DFT results

Crystal & Symmetry & Case & Method & Remark & Result & observed \\
\hline
In3NPAs & Cm & (010) surface, 6.1 Å film & r2SCAN & - & valence band maximum below the vacuum level 5.24 eV & - \\
PbBr2 & - & sheet & PBEsol & - & valence band maximum below the vacuum level 7.02 eV & - \\
CaZn$_{2}$AsBi & P3m1, #156 & - & PBEsol & - & density of states within about 0.4 eV of the Fermi energy 0.106 states/eV per atom & - \\
MnSTe & Pca21 & - & PBEsol & - & volume 17.0 A^3/atom & - \\
MnRuP$_{2}$ & P2$_{1}$/m, #11 & (001) face, film 18.0 angstroms in thickness & PBE & doubtful & WF 5.08 eV & - \\
Al$_{2}$NP & P3m1, #156 & (11$\bar{2}$0) face, film 6.9 angstroms in thickness & PBEsol+D3(BJ) & - & electron affinity 3.72 eV & - \\
Hf3SSe5 & P3m1 & neutral Hf vacancy (site 3 of 3), 63-atom cell & PBE+D3(BJ) & doubtful: the moment doesn't fit the electron count, so bands are partly filled on this k-mesh & M$_{tot}$ per cell 0.655 μB; largest on-site spin moment 0.063 μB & - \\
rock-salt ZrC & Fm-3m & (001) surface, 14.0 Å film & rVV10 & doubtful: it includes the strain energy of another functional's geometry & surface formation energy 1.79 J/m2 & ZrC (Fm-3m): mean surface energy 0.9 J/m² \\
HfTiGe$_{2}$Si$_{2}$ & F222, #22 & (110) face, film 8.7 angstroms in thickness & PBE & - & density of states within about 0.2 eV of the Fermi energy 0.599 states/eV per atom & - \\
PtNi$_{2}$Al$_{3}$ & Cmmm, #65 & (010) face, film 6.2 angstroms in thickness & PBE & doubtful: it includes the strain energy of another functional's geometry & surface formation energy 1.58 J/m2 & - \\
Y$_{4}$Sc$_{2}$In$_{2}$SN$_{7}$ & I4mm, #107 & middle pair & LDA & doubtful: it includes the strain energy of another functional's geometry & defect–defect interaction energy (negative if attractive) 1.030 eV & - \\
Ge$_{2}$SbGaTe$_{5}$ & P3m1, #156 & V$_{Ge}^{0}$ (site 2 of 2), 36-site supercell & optB88-vdW & - & density of states within about 0.4 eV of the Fermi energy 0.368 states/eV per atom & - \\
GeSi$_{2}$N$_{4}$ & R3m, #160 & - & PBE & - & a 5.620 angstrom; lattice parameter c 13.84 angstrom & - \\
Ge$_{2}$Si & Imma, #74 & (100) face, film thickness: 5.9 Å, termination: H & revPBE & - & valence band maximum below the vacuum level 4.56 eV & - \\
ZrGe$_{2}$Si$_{3}$N$_{8}$ & Pm, #6 & - & SCAN & doubtful: it includes the strain energy of another functional's geometry & ΔH$_{f}$ -0.88 eV/atom & - \\
Cd$_{3}$SeTe$_{2}$ & P3m1, #156 & - & PET-OMAD-S (machine-learned potential) & - & volume 32.1 A^3/atom & - \\
Al$_{3}$Ni & Pm$\bar{3}$m, #221 & - & PBEsol & - & ΔH$_{f}$ -0.20 eV/atom & Al3Ni (ε, Pnma): formation enthalpy -150.7 kJ/mol, or -0.3905 eV/atom \\
Sn$_{2}$SSe$_{3}$ & Pc, #7 & two-dimensional crystal, N = 2 layers & rev-vdW-DF2 & doubtful & valence band maximum below the vacuum level 6.17 eV & - \\
wurtzite SiC & - & (10$\bar{1}$0) face, film thickness: 21.4 Å, termination: H & HSE06@PBE & - & calculated energy gap 3.42 eV & bulk SiC (2H, P63mc): band gap 3.2 eV \\
SiSn & Pmma, #51 & - & HSE06 & - & calculated smallest direct gap 0.218 eV & - \\
InAlAsSb & P3m1 & Sn substituting for Sb, 1 in 9 & LDA & - & a 4.237 angstrom; lattice parameter c 7.136 angstrom; average distance from the impurity site to the 4 nearest atoms 2.669 angstrom; relative change in volume per atom -0.404 % & - \\
L12 Fe$_{3}$Pt & Pm$\bar{3}$m, #221 & (111) face, film 8.5 angstroms in thickness & PBEsol & - & WF 5.02 eV & - \\
KScHfSnO$_{6}$ & Pm, #6 & - & PBE & doubtful & hole effective mass m$_{h}$* harmonically averaged over directions 3.485 m0 & - \\
Ga$_{2}$TeSe & P$\bar{3}$m1, #164 & two-dimensional crystal, 1 monolayer & PET-MAD-S 1.6+D3(BJ) (machine-learned potential) & - & cleavage energy E$_{cl}$ 0.28 J/m2 & - \\